We ran rev-vdW-DF2 on *AlH(CH3)Cl → *Al(CH3)Cl + *H on Al3Ti(110) (Al-terminated) and found that its Al-H distance in the transition state (breaking bond) is 3.11 Å, its magnitude of the transition state's imaginary frequency (rigid slab) is 438 cm-1, its net Bader charge on the adsorbate in the transition state is -1.25 e and its zero-point correction to the forward barrier is -0.06 eV.